Simulation summary

Formula; Symmetry; Theory; Result
Sc7S; #63; DFT (r2SCAN); "avg. Bader vol. (Sc) 20.0 Å³; avg. Bader vol. (S) 25.6 Å³"
scheelite-type YVO4; -; DFT (r2SCAN); second-order elastic constant C16 26.8 GPa
Sc2ZrGaC; #123; DFT (r2SCAN); "imaginary dielectric function ε_2 (interband only) at 0.5 eV 0.98; imaginary dielectric function ε_2 (interband only) at 0.75 eV 0.57; imaginary dielectric function ε_2 (interband only) at 1 eV 1.6; imaginary dielectric function ε_2 (interband only) at 1.25 eV 7.0; imaginary dielectric function ε_2 (interband only) at 1.5 eV 14; imaginary dielectric function ε_2 (interband only) at 2 eV 21"
ScHfZnIn; P4mm; DFT (r2SCAN); "absolute value of eQV_zz/h at the hafnium nucleus 1323 MHz; highest zero-field quadrupole resonance frequency of the Hf nuclei 284 MHz; zz component of the Zn electric-field-gradient tensor in its principal axis system -1.92 ×10²¹ V/m²; quadrupole asymmetry parameter for zinc 0.00; absolute value of eQV_zz/h at the zinc nucleus 5.67 MHz; highest zero-field quadrupole resonance frequency of the Zn nuclei 1.70 MHz"
Y8SbP3Te4; #166; r2SCAN+rVV10; "imaginary dielectric function ε_2 (interband only) at 0.5 eV 21; imaginary dielectric function ε_2 (interband only) at 0.75 eV 4.7; imaginary dielectric function ε_2 (interband only) at 1 eV 3.5; imaginary dielectric function ε_2 (interband only) at 1.25 eV 4.4; imaginary dielectric function ε_2 (interband only) at 1.5 eV 5.5; imaginary dielectric function ε_2 (interband only) at 2 eV 5.4"
ZrTiNb4; #10; DFT (r2SCAN); "zz component of the Zr electric-field-gradient tensor in its principal axis system 7.30 ×10²¹ V/m²; quadrupole asymmetry parameter for zirconium 0.64; absolute value of eQV_zz/h at the zirconium nucleus 31.1 MHz; highest zero-field quadrupole resonance frequency of the Zr nuclei 8.73 MHz; zz component of the Ti electric-field-gradient tensor in its principal axis system -1.78 ×10²¹ V/m²; quadrupole asymmetry parameter for titanium 0.72"
Hf6ZnBi2; P-62m; DFT (r2SCAN); "reflectivity at 450 nm 45 %; reflectivity at 550 nm 51 %; reflectivity at 633 nm 53 %; reflectivity at 650 nm 53 %"
Na2NiSnF8; #65; r2SCAN+U; E_f -2.72 eV atom⁻¹
Ba2Au4In3Sn; #115; DFT (r2SCAN); "Ba 5p PDOS per atom integrated over occupied states 6.0; centre of gravity of the occupied Ba 5p states with respect to the Fermi energy -13.86 eV; Au 5d PDOS per atom integrated over occupied states 9.7; centre of gravity of the occupied Au 5d states with respect to the Fermi energy -4.78 eV; In 5s PDOS per atom integrated over occupied states 1.5; centre of gravity of the occupied In 5s states with respect to the Fermi energy -5.45 eV"
SrCaCuAl; #160; r2SCAN+rVV10; bulk modulus B_0 24 GPa
AgPbF4; #140; r2SCAN shifted to the HSE06 gap; "calculated onset–gap separation (E_onset − E_gap) 0.11 eV; energy at which direct absorption first reaches 10 per micrometre 2.40 eV; linear absorption coefficient (direct transitions, 589 nm) 0.00 per μm; ideal PCE at 0.5 μm absorber thickness (direct transitions only) 17.7 %"
Ge2AsTe3; #71; r2SCAN+rVV10; density of states at the Fermi level 0.46 per eV per atom